1. Mn6Si2B in P-62m, hexagonal: r²SCAN+DMFT at 600 K with a fixed double counting, paramagnetic, from the conductivity under 0.5 eV plasma energy ħω_p from σ_1(ω) below 0.5 eV in dynamical mean-field theory 3.81 eV
2. Li8SrAl4 in I4/mmm, tetragonal: G0W0 from r²SCAN G0W0 electron lifetime at 2 eV 5.1 fs, G0W0 electron inelastic mean free path at 2 eV 3.1 nm, G0W0 electron inelastic mean free path at 5 eV 0.7 nm, τ_h at 2 eV (G₀W₀) 2.7 fs, G0W0 hole inelastic mean free path at 2 eV 1.6 nm
3. CaMnC in P4/nmm, tetragonal: r2SCAN volume 16 Å³ per atom
4. Ag2BeSnTe4 in I-42m, tetragonal, temperature: 300: HSE06 lattice thermal conductivity along the most conductive direction at room temperature from the Boltzmann transport equation with HSE06 2.55 W/m-K, κ_L,avg (300 K, isotopically pure, BTE, HSE06) 2.32 W/m-K, 4ph share of the total scattering rate of heat-carrying phonons at room temperature (HSE06 phonon BTE) 21.6 %, phonon mean free path at which the normalized cumulative κ_L reaches 0.5 (BTE with HSE06, T = 300 K) 58.9 nm, κ_lat (a axis, 300 K, HSE06 BTE) 2.55 W/m-K, phononic thermal conductivity κ_ph parallel to the crystallographic b axis at room temperature from the BTE at the HSE06 level 2.55 W/m-K
5. LiNiVO4 in Imma: r²SCAN+U (remark: without scattering by spins) κ_L along a at room temperature (BTE, r2SCAN+U) 10.49 W/m-K, lattice contribution to the thermal conductivity along b at room temperature (Peierls–Boltzmann equation, r2SCAN with a Hubbard U correction) 7.22 W/m-K, c-axis lattice thermal conductivity at room temperature from the Boltzmann transport equation with r2SCAN+U 8.91 W/m-K, maximum directional κ_L at room temperature from the r2SCAN+U phonon Boltzmann transport equation 10.49 W/m-K, κ_l,avg (300 K, isotopically pure, BTE, r²SCAN+U) 8.95 W/m-K
6. Ba3ZnO4 in Cmc21, orthorhombic, light: 250, lifetime: 1, gap: HSE06, bands: semilocal: a photovoltaic cell's simulation (drift-diffusion, with HSE06's gap and AMSET on r²SCAN's bands) power conversion efficiency under 250 nm laser illumination 59.0 %, Voc (250 nm laser) 3.58 V, short-circuit current density J_sc normalized to laser irradiance at 250 nm 200 mA/W, FF under 250 nm laser irradiation 82 %
7. Sc4As3Se in Cmmm, orthorhombic: r2SCAN volume 20 Å³ per atom
8. Na2CoGeO4 in Pmn21: r²SCAN+U, with HSE06's ε∞ maximum electromechanical coupling coefficient k_t² 12.1 %, piezoelectric voltage coefficient g_33 along the direction of its maximum 212.5 mV m/N, highest thin-film figure of merit for energy harvesting (e31,f²/ε) 17.8 GPa, k²_max (thickness-shear mode) 21.0 %